Ca₂SrO₃ (P3̄m1), temp. 600 K
functional: r2SCAN
lattice thermal conductivity along the a axis: 4.5 W/(m·K)
lattice thermal conductivity κ_l in the b direction: 4.5 W/(m·K)
lattice thermal conductivity along the c axis: 4.0 W/(m·K)

Sc₂ZnS₄ (Fd3̄m), temp. 600 K
functional: r2SCAN
lattice heat conductivity: 4.3 W/(m·K)
κ_lat without phonon-isotope scattering: 4.3 W/(m·K)
κ_L at 100 nm grain size: 2.7 W/(m·K)
lattice thermal diffusivity α_L: 2.2 mm²/s
volumetric heat capacity at constant volume: 1.96 MJ/(m³ K)
heat-capacity-weighted anharmonic phonon linewidth as a percentage of frequency: 3.4

Ni₉O₁₀ (P1̄)
functional: r2SCAN+U
Ni-projected ⟨ω_ph⟩: 244 cm-1
O-projected ⟨ω_ph⟩: 430 cm-1

AuAgF₆ (R3̄)
functional: HSE06 + spin-orbit coupling
undoped conductivity σ along lattice vector a divided by scattering time τ at 900 K: 0.0084 ×10¹⁸ per Ω m s
σ_cc/τ at zero doping and T = 900 K: 0.0092 ×10¹⁸ per Ω m s

wurtz-kesterite SnZnLi₂S₄, conduction electrons
functional: r2SCAN + spin-orbit coupling
max. power factor/τ (T = 300 K): 8.5 ×10¹⁰ W/(m K² s)
max. power factor/τ (T = 600 K): 20 ×10¹⁰ W/(m K² s)
max. power factor/τ (T = 900 K): 27 ×10¹⁰ W/(m K² s)

TaBaO₂N (P4/mmm)
functional: r2SCAN
% change in a per 1% change in cell volume: 0.35
per cent change in c-axis length for a unit-cell volume change of 1 per cent: 0.29

β-ZrSi (Cmcm), at 600 K
functional: r2SCAN
remark: metallic, and in good metals electrons carry most of the heat; by r2SCAN, their part is 55 W/(m K) at 300 K; the lattice part leaves out scattering by electrons, so may be too high
lattice heat conductivity: 17 W/(m·K)
κ_lat without phonon-isotope scattering: 18 W/(m·K)
κ_L at 100 nm grain size: 10 W/(m·K)
lattice thermal diffusivity α_L: 7.4 mm²/s
volumetric heat capacity at constant volume: 2.27 MJ/(m³ K)
heat-capacity-weighted anharmonic phonon linewidth as a percentage of frequency: 0.75

MgZnSe2 (P-4m2)
functional: r2SCAN+rVV10 and r2SCAN
largest thickness-shear coupling k²: 1.4 %
largest effective transverse piezoelectric coefficient of a clamped film: 0.18 C m⁻²
maximum thin-film energy harvesting figure of merit: 0.4 GPa

orthorhombic TiNiSi (Pnma)
functional: r2SCAN + spin-orbit coupling
remark: The undoped crystal's own electrons and holes change the coefficient by 10 μV/K or more up to 10²¹ per cm³ at 300 K, up to 10²¹ at 600 K and up to 10²¹ at 900 K, and the second set's often at heavier doping and lower temperature too. Those values, of which some even have their sign reversed, hang on the overlap, and on giving electrons and holes the same relaxation time. HSE06 gives these bands no gap
σ_cc/τ at zero doping and T = 300 K: 18 ×10¹⁸ per Ω m s
σ_cc/τ at zero doping and T = 600 K: 25 ×10¹⁸ per Ω m s
σ_cc/τ at zero doping and T = 900 K: 34 ×10¹⁸ per Ω m s

BS2F3 (C2/c), electrons
functional: HSE06 + spin-orbit coupling
max. power factor/τ (T = 300 K): 16 ×10¹⁰ W/(m K² s)
max. power factor/τ (T = 600 K): 28 ×10¹⁰ W/(m K² s)
max. power factor/τ (T = 900 K): 34 ×10¹⁰ W/(m K² s)

monoclinic ZnAs₂, hole transport
functional: r2SCAN + spin-orbit coupling
remark: The undoped crystal's own electrons and holes change the coefficient by 10 μV/K or more up to 10¹⁸ per cm³ at 600 K and up to 10¹⁹ at 900 K, and the second set's often at heavier doping and lower temperature too. Those values hang on the gap, and on giving electrons and holes the same relaxation time. r2SCAN usually makes a gap too narrow. HSE06 gives these bands a gap of 0.91 eV
max. power factor/τ (T = 300 K): 8.8 ×10¹⁰ W/(m K² s)
max. power factor/τ (T = 600 K): 20 ×10¹⁰ W/(m K² s)
max. power factor/τ (T = 900 K): 30 ×10¹⁰ W/(m K² s)

RhSi3P3 (P21)
functional: r2SCAN
Fröhlich α (electrons): 0.153
electron polaron binding energy E_p: 6.6 meV
electron-polaron mass m_pol: 0.66 m_e
Frohlich coupling strength for holes: 0.192
hole polaron stabilization energy: 8.2 meV
polaronic hole mass: 0.99 m_e

FeIn2AlO6 (R3), at 600 K
functional: r2SCAN+U
grain-interior phonon thermal conductivity parallel to a at 100 nm grain size: 3.5 W/(m·K)
κ_L along b in a single 100 nm grain: 3.5 W/(m·K)
phonon thermal conductivity in the c direction inside one 100 nm grain: 3.4 W/(m·K)

β-B₂O₃
functional: r2SCAN
c_V(298 K): 0.797 J/(g K)

normal spinel TiMg₂O₄, conduction electrons
functional: r2SCAN + spin-orbit coupling
remark: The electrons are so heavy that they may hop rather than move in bands, which the calculation assumes
max. power factor/τ (T = 300 K): 20 ×10¹⁰ W/(m K² s)
max. power factor/τ (T = 600 K): 18 ×10¹⁰ W/(m K² s)
max. power factor/τ (T = 900 K): 16 ×10¹⁰ W/(m K² s)

BeMgO₂ (Pna2₁)
functional: r2SCAN
Fröhlich α (electrons): 1.60
electron polaron binding energy E_p: 167 meV
electron-polaron mass m_pol: 0.59 m_e
Frohlich coupling strength for holes: 3.32
hole polaron stabilization energy: 359 meV
average energy of the polar longitudinal-optic modes: 102 meV

LiZnBO3 (P-1)
functional: r2SCAN
remark: has imaginary modes
high-frequency dielectric constant ε_∞: 2.93
refr. index: 1.71
birefringence δ: 0.082
reflectivity below the band gap: 0.069
optical polarizability: 5.51 Å³ per formula unit
highest polar longitudinal optical phonon frequency: 1398 cm-1

CdCuAgSiSe₄ (I4̄), hole transport
functional: HSE06 + spin-orbit coupling
thermoelectric power at room temperature and a carrier density of 1e+18 cm⁻³: 492 μV K⁻¹
thermoelectric power at room temperature and a carrier density of 1e+19 cm⁻³: 306 μV K⁻¹
thermoelectric power at room temperature and a carrier density of 1e+20 cm⁻³: 159 μV K⁻¹
thermoelectric power at room temperature and a carrier density of 1e+21 cm⁻³: 80 μV K⁻¹

Cu₂Y₂O₅ (Pna2₁)
functional: r2SCAN and HSE06
stiffness coefficient c44: 49.6 GPa
stiffness coefficient c55: 70.7 GPa
stiffness coefficient c66: 34.1 GPa

ZnCu₂SiTe₂Se₂ (C2), hole transport
functional: r2SCAN + spin-orbit coupling
remark: The undoped crystal's own electrons and holes change the coefficient by 10 μV/K or more up to 10¹⁸ per cm³ at 600 K and up to 10¹⁹ at 900 K, and the second set's often at heavier doping and lower temperature too. Those values, of which some even have their sign reversed, hang on the gap, and on giving electrons and holes the same relaxation time. r2SCAN usually makes a gap too narrow. HSE06 gives these bands a gap of 1.24 eV
maximum S²σ/τ at room temperature for abs(S) ≥ 100 μV/K: 7.5 ×10¹⁰ W/(m K² s)

Nb₂SbO₇F (Cmmm), conduction electrons
functional: HSE06 + spin-orbit coupling
thermoelectric power at 900 K and a carrier density of 1e+18 cm⁻³: -613 μV K⁻¹
thermoelectric power at 900 K and a carrier density of 1e+19 cm⁻³: -419 μV K⁻¹
thermoelectric power at 900 K and a carrier density of 1e+20 cm⁻³: -254 μV K⁻¹
thermoelectric power at 900 K and a carrier density of 1e+21 cm⁻³: -132 μV K⁻¹

YBiB₂O₆ (R3̄), hole transport
functional: HSE06 + spin-orbit coupling
thermoelectric power at room temperature and a carrier density of 1e+18 cm⁻³: 737 μV K⁻¹
thermoelectric power at room temperature and a carrier density of 1e+19 cm⁻³: 539 μV K⁻¹
thermoelectric power at room temperature and a carrier density of 1e+20 cm⁻³: 342 μV K⁻¹
thermoelectric power at room temperature and a carrier density of 1e+21 cm⁻³: 155 μV K⁻¹

Rh₂SrAs₂ (P2₁/c)
functional: PBEsol
phonon energy at 50% accumulation of the 77 K electrical resistivity: 11 meV

AuGeP (C2), temp. 300 K
functional: r2SCAN
frequency ω at which the normalized cumulative κ_L reaches 50%: 48 cm-1
frequency ω at which the normalized cumulative κ_L reaches 90%: 82 cm-1